DFT results

- β-Ga₂O₃, Niᵢ center, q = +2, S = 2/2, without phonon–carrier scattering, n_def = 1×10²⁰ cm⁻³: HSE06 (partly with r2SCAN force constants) + T-matrix and Boltzmann transport (remark: the same calculation in r2SCAN missed its lab check on dopants that give free carriers; the defect's scattering is probably a little low; leaves out scattering by the defect's spin or reorientation; the longest shear waves are probably too slow) mode-averaged phonon-defect scattering rate at 1 THz with only the interatomic force constants (IFCs) perturbed 1.1 ns⁻¹